{"compound": "Hf3Mn2Ag", "space_group": "#123", "system": "(110) facet, thickness t = 4.4 Å", "method": "r2SCAN", "remark": "doubtful", "work function [eV]": 3.93}
{"compound": "MgIr2In", "space_group": "#225", "system": "(110) facet, thickness t = 8.9 Å", "method": "optB88-vdW", "work function [eV]": 4.41}
{"compound": "CaScNi2Al4", "space_group": "#38", "system": "(010) facet, thickness t = 4.0 Å", "method": "PBEsol", "work function [eV]": 3.59}
{"compound": "Tl2HgSiTe4", "space_group": "#121", "system": "(001) facet, thickness t = 7.0 Å", "method": "PBEsol", "work function [eV]": 5.01}
{"compound": "Ni2Si", "space_group": "#59", "system": "(010) facet, thickness t = 7.5 Å", "measured": "Ni2Si (Pnma): work function = 4.94 eV", "method": "PBEsol", "work function [eV]": 5.06}
{"compound": "Zr3S2Se3Te", "space_group": "#8", "system": "isolated sheet, 2 layers thick", "method": "rVV10", "work function [eV]": 5.29}
{"compound": "Ra2PdO3", "space_group": "#71", "system": "(001) facet, thickness t = 20.2 Å", "method": "PBEsol", "work function [eV]": 2.06}
{"compound": "O'3-NaNiO2", "space_group": "#12", "system": "(100) facet, thickness t = 7.5 Å", "method": "LDA", "work function [eV]": 5.55}